First-principles data

DFT (PBEsol) run on tetragonal Pd8Ge (I4/mmm, #139) finished: density of states N(E) averaged over approximately E_F ± 0.4 eV = 1.057 states/eV per atom
MACE-MPA-0 (machine-learned potential) run on fluorite-type PtSn2 (Fm-3m, #225), (110) surface plane, thickness t = 9.1 Å finished: E_surf = 0.61 J m-2
HSE06 hybrid DFT run on monoclinic Ta2RuPt (C2/m, #12), (001) surface plane, thickness t = 14.5 Å (remark: doubtful: it includes the strain energy of another functional's geometry) finished: E_surf = 2.43 J m-2
TM run on hexagonal HfNiGe (P6_3mc, #186) finished: density of states N(E) averaged over approximately E_F ± 0.2 eV = 0.246 states/eV per atom
PET-MAD-S 1.6 (machine-learned potential) run on orthorhombic Al5As3Sb2 (Imm2, #44) finished: K_0 = 60 GPa
DFT (PBEsol) run on trigonal Fe3Co2Ni (P3m1, #156) (remark: not the ground state) finished: volume per atom = 10.4 Å³ per atom
DFT-LDA run on hexagonal MoNiAs (P-62m, #189), Pb-for-As substitution (Pb_{As}) (3-fold site), on 1 of 9 sublattice sites finished: density of states N(E) averaged over approximately E_F ± 0.4 eV = 0.752 states/eV per atom
OFR2 run on tetragonal TaAsO5 (P4/n, #85), (100) surface plane, thickness t = 13.3 Å finished: electron affinity χ = 4.80 eV
PBEsol+U run on cubic BaSrUNiO6 (F-43m, #216) (remark: doubtful: the cell and its end members may not have kept one structure) finished: ΔH_mix relative to Ba2UNiO6 (Fm-3m) and Sr2UNiO6 (Fm-3m) = 3.891 meV per atom
r2SCAN meta-GGA run on hexagonal SrHOCl (P6_3mc, #186) finished: unit-cell parameter a = 4.152 angstrom, c = 9.942 angstrom
HSE06 hybrid DFT run on orthorhombic HfV3O8 (Pmmm, #47), Bi-for-vanadium substitution (Bi_{V}) (site 1 of 3), on 1 of 9 sublattice sites (remark: doubtful: it includes the strain energy of another functional's geometry) finished: substitution energy = 6.73 eV
r2SCAN+SOC run on tetragonal Sr2AuGa4Ge3 (P-4m2, #115), Hg-for-Au substitution (Hg_{Au}), on 1 of 4 sublattice sites finished: density of states N(E) averaged over approximately E_F ± 0.4 eV = 0.282 states/eV per atom
r2SCAN+rVV10 run on monoclinic MgPb3S3Se (Cm, #8), (010) surface plane, thickness t = 8.2 Å finished: E_vac − E_VBM = 4.93 eV
MACE-MPA-0 (machine-learned potential) run on tetragonal Sc4AsPSb2 (P4/mmm, #123) finished: volume per atom = 22.8 Å³ per atom
mBEEF run on Sc4AgAl3 (Pmmm), neutral Sc vacancy (next to 2 Ag and 6 Al), 32-atom cell, from the pure elements (remark: doubtful: it includes the strain energy of another functional's geometry) finished: formation energy E_f = 1.23 eV
HSE06 hybrid DFT run on tetragonal Ir8Pt (I4/mmm, #139) finished: density of states N(E) averaged over approximately E_F ± 0.2 eV = 0.803 states/eV per atom